LAK gives tetragonal Co2NiSi6 in I4/mmm (+1.6% biaxial strain parallel to (110)) a DOS within ~0.2 eV of EF of 0.236 states/eV per atom.
In the lab, AlSb (zincblende, F-43m) shows an electron mass of 0.39 m_e. DFT (LDA) gives wurtzite aluminum antimonide in P6_3mc an electron effective mass of 0.15 m_e.